First-principles data

Mg4Ag3Au (No. 229), Mg_Ag^×, 64-atom cell / DFT (r2SCAN) / density of states within about 0.4 eV of the Fermi energy 0.275 states/eV per atom
SiC (carborundum) (No. 156) / DFT (PBE) / theoretical widest DOS gap near the Fermi level EF 1.743 eV / theoretical HOMO-LUMO energy gap ΔEHL 1.743 eV [experiment: SiC (α (hexagonal), P63mc): band gap 3.0 eV]